First-principles data

1. Ir(acac)(CO)2 adsorbed on Ir(111) precovered with 3.7 NH per nm², 1.61 nm² cell, acac: acetylacetonate: rev-vdW-DF2 (remark: the layer rearranges into a higher form than its reference, and a lower one may exist; the search may have missed a lower arrangement of the layer) shortest bond from adsorbate Ir to surface Ir 2.60 Å, smallest bond length between C of the adsorbate and Ir of the surface 1.95 Å, d_max(C-C) within the adsorbate 1.50 Å, d(Ir–O) in the adsorbate 2.06 Å, r_max(C–O), adsorbate-internal bonds 1.29 Å, r_max(Ir–C), adsorbate-internal bonds 2.05 Å